DFT-HSE06 predicts that KTe in P63/mmc, #194 has a computed minimum vertical gap between the valence and conduction bands of 1.50 eV, a theoretical density of 3.24 g/cm3 and a formation energy ΔEcp relative to the most competing phases of -22 meV atom⁻¹.

DFT-r2SCAN predicts that Sr2TeCl2 in P-3m1, #164 has a computed minimum vertical gap between the valence and conduction bands of 3.76 eV.

DFT-HSE06 predicts that BaO2 in P63/mmc, #194 has a computed minimum vertical gap between the valence and conduction bands of 4.60 eV.

DFT-HSE06 gives Tl2Cu2SnS4 in Ibam a computed minimum vertical gap between the valence and conduction bands of 1.59 eV.

DFT-HSE06 gives MnLiAs in P4/nmm, #129 a computed minimum vertical gap between the valence and conduction bands of 1.94 eV.

DFT-HSE06 gives ReZnBa2O6 in Fm-3m, #225 a computed minimum vertical gap between the valence and conduction bands of 1.38 eV.

DFT-PBE predicts that Bi4Au3La3 in I-43d, #220 has a computed minimum vertical gap between the valence and conduction bands of 0.39 eV.

DFT-r2SCAN predicts that RbBe2PS in Amm2 has a computed minimum vertical gap between the valence and conduction bands of 2.48 eV.

DFT-HSE06 predicts that Ga4NaBr5 in Cmcm, #63 has a computed minimum vertical gap between the valence and conduction bands of 2.16 eV.

r2SCAN0 predicts that ThRb2Cl6 in P-3m1, #164 has a computed minimum vertical gap between the valence and conduction bands of 7.41 eV, a theoretical density of 3.55 g/cm3 and a formation energy ΔEcp relative to the most competing phases of 34 meV atom⁻¹.

DFT-HSE06 predicts that NaCs2SbF6 in P4/nmm, #129 has a computed minimum vertical gap between the valence and conduction bands of 6.16 eV.

HSE06+D3 gives BiLaS3 in Pnma, #62 a computed minimum vertical gap between the valence and conduction bands of 1.87 eV, a theoretical density of 6.37 g/cm3 and a formation energy ΔEcp relative to the most competing phases of 14 meV atom⁻¹.